Computed values

2H-MoS2, interstitial Cr (Cr_i)
functional: DD-RSH-CAM
remark: this charge state isn't settled
nearest-neighbour distance dNN of Cr (neighbour: S), charge +2: 2.45 Å
nearest-neighbour distance dNN of Cr (neighbour: S), charge +1: 2.48 Å
nearest-neighbour distance dNN of Cr (neighbour: S), charge -2: 2.47 Å